Calculated properties

At the r²SCAN on r²SCAN+rVV10 geometries level, a Cl atom (bonded to Mo, and to 2 Rh of the surface; one of 2 alike) of intact adsorbed MoOCl4 on bare Rh(111) (coverage 1.01 per nm²) (remark: at best metastable, as a reacted form is lower) shows a Cl Bader charge (ground state) of -0.46 e, a Bader charge on Cl in the core-hole state, including the charge of the hole of -0.03 e and a ΔN_Bader of the adsorbate (core-hole state minus ground state, overestimates charge transfer) of 0.71. At the r2SCAN meta-GGA level, Re on Si's site at the Lomer edge dislocation in Si (space group Fd-3m) (Burgers vector 1/2⟨110⟩, line along ⟨110⟩, glide plane (001), core structure: 5/7 ring, one defect per 15.4 Å of line) (remark: not checked against measurements; the crystal between the cell's cores is strongly sheared) shows a bulk defect level (0/-1) above Ev of 0.21 eV. According to r2SCAN meta-GGA, InGaZnO4 (R3m) with Zr on 4% of the In sites (4.9×10²⁰ cm⁻³) (crystal with Ga and Zn in separate layers, periodic array of neutral dopants, at the undoped r2SCAN lattice, no spin-orbit coupling) (remark: the same calculation in HSE06 missed its lab check) has a c-axis electron conductivity mass of the pristine host under equivalent rigid-band n-type doping of 0.355 mₑ and an optical effective mass for E ⊥ c (pure host, rigid bands, equal electron count) of 0.354 mₑ. According to r²SCAN+rVV10, a C atom (bonded to 2 H, C and S) of intact adsorbed BuSH on W(110) (clean surface) (surface coverage 0.88 nm⁻²) (remark: at best metastable, as a reacted form is lower) has a C–H bond length of 1.09 Å, an internuclear distance of the carbon-carbon bond of 1.51 Å, a C–S bond length of 1.85 Å and a height relative to the topmost heavy atom of the surface before adsorption of 3.3 Å. According to CCSD(T)//ωB97X-D3(BJ), the gas-phase dissociative electron attachment e⁻ + Ru(MeCp)(NH2) → Ru(NH2)⁻ + MeCp (remark: not checked against measurements; some of this molecule's thresholds have a large triples correction; a ground state's spin is unsure) has a thermochemical threshold at 0 K of 4.01 eV. At the r2SCAN meta-GGA level, an O atom (bonded to 2 In and 1 Ga; 3.39 Å from the defect) at an O vacancy (charge +2; the missing O was bonded to 1 In, 1 Ga and 2 Zn; nearest metals Ga at 2.0 Å, Zn at 2.1 Å, Zn at 2.5 Å, In at 2.7 Å and Ga at 3.5 Å) in amorphous multicomponent oxide with In, Ga and Zn cations in a mole ratio of 1:3:2 (remark: such values missed their lab check; a learned potential made the glass; includes a lasting rearrangement of the glass; the sign means little, as η is near 1) shows a ¹⁷O NMR quadrupolar coupling parameter C_Q of 4.53 MHz and a η (EFG) of 0.91. At the level of a mean-field microkinetic model on RPBE//rev-vdW-DF2 (worse than guessing on published processes), thermal ALD of RuAl on Al/Ru-terminated RuAl(110) from Ru(chd)(CO)3, then AlH3(N(CH3)3) (doses: 10 Pa for 2 s then 100 Pa for 10 s, with 5 s purges, chd: 1,3-cyclohexadiene) (remark: this model missed its lab check; growth from the precursor alone may be false; the model has no sink for the precursor's carbon, so any that stays limits growth; the cycles deposit an excess of the co-reactant's metal, with solid Al2O3 favoured; the co-reactant alone keeps depositing its own metal) shows a net Al loading per cycle at T = 100 °C of 1500 atoms/nm² and a net Ru loading per cycle at T = 100 °C of 0.00 atoms/nm². According to HSE06 on r²SCAN geometries, a Ga atom (bonded to 4 O; 3.42 Å from the defect) at an O vacancy (charge +2; the missing O was bonded to 2 In and 1 Zn; nearest metals In at 2.3 Å, Zn at 2.6 Å, Zn at 2.8 Å, In at 2.9 Å and Zn at 3.2 Å) in amorphous multicomponent oxide with In, Ga and Zn cations in a mole ratio of 2:1:2 (remark: such values missed their lab check; a learned potential made the glass) has a ⁷¹Ga quadrupolar coupling constant C_Q of 19.2 MHz. At the PBEsol at r²SCAN's lattice level, the Mn_Ga-N_i associate in hexagonal GaN (charge -1, Cs symmetry, local vibrational mode: the highest of 3, mainly a stretch of N-N) shows a harmonic wavenumber of 1100 cm-1. According to HSE06 on r²SCAN geometries, an O atom (bonded to 1 In and 3 Zn; 2.69 Å from the defect) at an O vacancy with one H 3.7 Å away (charge -1; as H on metal; the missing O was bonded to 1 In and 2 Zn; the metals nearest to the vacant site are Zn at 1.7 Å, In at 1.8 Å, Zn at 1.8 Å, Zn at 3.0 Å and In at 3.4 Å) in amorphous indium-zinc oxide (2:1 In:Zn) (remark: such values missed their lab check; a learned potential made the glass; it may ionize in a larger cell; metals trap two of the electrons, and in HSE06 such forms are almost never as stable as charge +1) has a ¹⁷O NMR quadrupolar coupling parameter C_Q of 2.54 MHz. According to ωB97X-D3(BJ), the oxidative addition reaction IrH(CO)3 + CH3CH2I → IrH(C2H5)I(CO)3 in the gas phase has a ΔS_rxn at 298 K and 1 bar of -183.9 J/(mol K) and a zero-point vibrational energy contribution to the heat of reaction of 8.5 kJ mol⁻¹. At the one-shot HSE06 on r²SCAN+rVV10 orbitals and geometries level, a free-standing (100) film of 6 cation layers cut from antipolar orthorhombic (Pbca) HfO2 (indexed on a 10.0 × 5.2 × 5.0 Å cell, with 2 × (O replaced by 2 F) on each face per 26 Å² cell) (remark: not checked against measurements; the bare film is only metastable) shows an E_sub per substitution of 2 F for one O on the pristine slab, using HF and producing H2O (negative when energetically favoured) of -2.392 eV and a change in ionization potential relative to the bare film (from the bulk VBM, averaged over both surfaces) of -0.09 eV. According to HSE06 on r²SCAN geometries, an O atom (bonded to 1 Ga and 3 Zn at 1.92 to 2.01 Å) in amorphous multicomponent oxide with In, Ga and Zn cations in a mole ratio of 1:2:1 (defect-free, melt-quenched sample 5) (remark: such values missed their lab check; a learned potential made the glass) has a ¹⁷O NMR quadrupolar coupling parameter C_Q of 2.35 MHz. At the transition-state theory with Eckart tunneling on ωB97M-V//ωB97X-D3(BJ) level, the gas-phase oxygen transfer Rh(acac) + N2O → RhO(acac) + N2 (acac: acetylacetonate) (remark: this method missed its lab check on rates; a ground state's spin is unsure; a lower saddle may exist; a far lower saddle may exist) shows a log10 of the fraction of collisions leading to reaction at 100 °C (high-pressure limit) of -6.8, a log10 of the fraction of collisions leading to reaction at 200 °C (high-pressure limit) of -6.3, a log10 of the fraction of collisions leading to reaction at 300 °C (high-pressure limit) of -6.0 and a log10 of the fraction of collisions leading to reaction at 400 °C (high-pressure limit) of -5.8. At the PBEsol on HSE06 geometries level, Na_Al in wurtzite AlN (space group P63mc) (charge +2, spin 1, about C3v symmetry, nucleus: Al with 4 N at 1.86 to 1.89 Å, 1.89 Å from the atom with the most spin, mean of 6 alike) (remark: the ground state is unsure; may be spin-contaminated; the isotropic part lacks core polarization) shows a ²⁷Al isotropic hyperfine coupling constant of -11.3 MHz and a b(²⁷Al) = (A∥ − A_iso)/2 of 0.41 MHz. At the DFT (PBEsol) level, Pt_4 cluster on 1L-MoSe2 (best structure from the search, no reaction with the substrate) (remark: the same calculation in r2SCAN+rVV10 missed its lab check; the program warned about an electronic state) shows an Eb/n relative to isolated gas-phase atoms (positive = bound) of 4.17 eV. According to rev-vdW-DF2, a supported Mo_2 cluster on bare m-WO3(001) (best structure from the search, no reaction with the substrate) (remark: the same calculation in r2SCAN+rVV10 missed its lab check; may include a change of the surface itself) has an E_form per atom (vs. bulk metal) of 1.78 eV and an Eb/n relative to isolated gas-phase atoms (positive = bound) of 4.98 eV. According to HSE06 on r²SCAN geometries, the 12 In atoms in amorphous multicomponent oxide with In, Ga and Zn cations in a mole ratio of 1:4:1 (defect-free, melt-quenched sample 8) (remark: such values missed their lab check, which had only other elements; a learned potential made the glass) has a mean absolute C_Q(¹¹⁵In) (all sites) of 176 MHz, a mean absolute ¹¹⁵In quadrupolar coupling constant C_Q over the 3 sites coordinated by 5 O atoms of 182 MHz and a mean absolute ¹¹⁵In quadrupolar coupling constant C_Q over the 7 sites coordinated by 6 O atoms of 160 MHz. According to r2SCAN meta-GGA, O trapped at a vacancy of V in V2N (space group P-31m) (remark: not checked against measurements) has a common logarithm of the vacancy content per matrix atom that puts half of the O in O–vacancy complexes at 100 °C of -15.1, a common logarithm of the vacancy content per matrix atom that puts half of the O in O–vacancy complexes at 400 °C of -8.6 and a common logarithm of the vacancy content per matrix atom that puts half of the O in O–vacancy complexes at 800 °C of -5.5. According to G0W0@ωB97X-D3(BJ)//ωB97X-D3(BJ), gaseous CI2 (name: diiodomethylene) has an IE of occupied level 7, numbered from the top with degenerate levels merged of 17.7 eV. According to r²SCAN+rVV10, the etch step (*N)2(*NH)Si(OCH3) + H2O(g) → (*N)2(*NH)Si(OH) + CH3OH(g) (H2O replacing OCH3) on β-Si3N4(0001) with NH2 and NH coverages of 6.0 and 6.0 nm⁻² (computational cell spanning 1.50 nm² in the surface plane) has a new Si-O bond length in the product of 1.64 Å. According to RPBE//rev-vdW-DF2, CH3OH* → CH3* + OH* on PF3-precovered Mo(110) (3.6 PF3/nm²) (1.12 nm² of surface per periodic cell) (remark: any barrier to entering the layer is left out) has a TS energy vs. gas-phase reactant of 0.76 eV. According to DFT (PBEsol), randomly placed Ar atoms on Ir sites in Ir (space group Fm-3m) (concentration of 5.8 per 100 host sites) has a typical nearest-neighbor distance d(Ar–Ar) of 3.22 Å, a typical distance d(Ar–Ir) to the closest Ir atom of 2.73 Å and a typical nearest-neighbor distance d(Ir–Ir) of 2.66 Å. According to HSE06 hybrid DFT, an In vacancy near the interface of pseudomorphic In0.5Ga0.5As on InP(001) (0.8 Å deep in InP from interface 1, site coordinated by 2 As and 2 P) (remark: one site in one model; the defect moves or rebonds away from this site; this method missed its lab check) has a 115In isotropic hyperfine interaction at the main spin-bearing atom, charge state +2 of 1381.7 MHz. At the PBEsol on rescaled r²SCAN geometries level, a free-standing 1.06 nm diameter [001] nanowire of Al3Ti (space group I4/mmm) (D022 structure, 48 atoms per repeat, as Al36Ti12) (remark: partly reconstructed from the ideal cut; functionals differ widely on its moments) shows a Fermi-level DOS per atom of 0.575 states/(eV atom). According to r2SCAN meta-GGA, N on O's site in rutile SnO2 (space group P42/mnm) (net spin 1 μB at charge +4 and 2 μB at charge +3, in a metastable form at charge +3) (remark: it has rearranged away from the named sites; the same atoms are lower as another defect; one charge is never the lowest (negative U); from an extrapolated curve; such values missed their lab check) has a Franck–Condon shift dFC in charge state +3, from the geometry of charge state +4 of 0.41 eV and a Huang–Rhys S of the final charge state +3 after a vertical transition at the geometry of charge state +4 of 13. According to PBEsol ΔSCF on HSE06 geometries, a Si atom (bonded to 3 O at 1.62 to 1.64 Å and 1 Si at 2.43 Å; 1.4 Å from the defect's centre; 3.6 Å into the amorphous SiO2 from the interface) at an O vacancy (charge 0; 3.4 Å into the amorphous SiO2 from the interface) in a stack of (110)Si/SiO2 structure (remark: atoms' shifts narrowly missed their lab check; one small model of the interface; the frozen core made Si's shifts 12% too large in test molecules; includes this model's interface dipole) has a binding-energy shift of the Si 2p photoemission line from its mean position in the defect-free Si interior of 2.94 eV, an initial-state Si 2p CLS vs. the mean line of the defect-free Si interior of 1.12 eV and a Si 2p XPS shift, screening part (ref. average peak position inside defect-free silicon) of 1.82 eV. According to PBEsol on rescaled r²SCAN geometries, a free-standing 1.13 nm thick (110) film of CoSi2 (space group Fm-3m) (slab of 6 atomic layers, ordered H adlayer (5 atoms/nm²) on the top surface) (remark: not checked against measurements) has a [E(slab + n H) − E(slab) − (n/2) E(H2)]/n without ZPE of -0.38 eV. At the PBE0-D3(BJ)//ωB97X-D3(BJ) level, the gas-phase ion-pair formation e⁻ + BMe2(dmae) → BMe2⁺ + dmae⁻ + e⁻ (dmae: 2-dimethylaminoethoxo) (remark: not checked against measurements) shows a thermochemical threshold at 0 K of 10.11 eV. At the rev-vdW-DF2 level, the reaction H2* → 2 H* on Al/Ni-terminated NiAl(110) precovered with 14.9 H per nm² (0.94 nm² cell) (remark: not checked against measurements; the layer rearranges into a higher form than its reference, and a lower one may exist) shows a reaction energy with each species adsorbed separately of -0.13 eV. At the PBE0-D3(BJ)//ωB97X-D3(BJ) level, the gas-phase dissociative electron attachment e⁻ + ScCl2(OSiMe3) → ScCl(OSiMe3) + Cl⁻ (remark: not checked against measurements) shows a thermochemical threshold at 0 K of 1.69 eV. At the HSE06 hybrid DFT level, C on O's site next to Zr on Al's site in alpha-Al2O3 (space group R-3c) (charge 0, spin 1/2, about C1 symmetry, nucleus: O with 3 Al at 1.84 to 1.98 Å and 1 Zr at 2.08 Å, 4.05 Å from the atom with the most spin) shows a principal component of A(¹⁷O) with the smallest absolute value of -12.4 MHz, a ¹⁷O HFC principal value Aii (second largest in magnitude) of -12.5 MHz, an oxygen-17 hyperfine interaction tensor eigenvalue farthest from zero of -27.1 MHz and a core contribution to the ¹⁷O Fermi contact term of 3.71 MHz.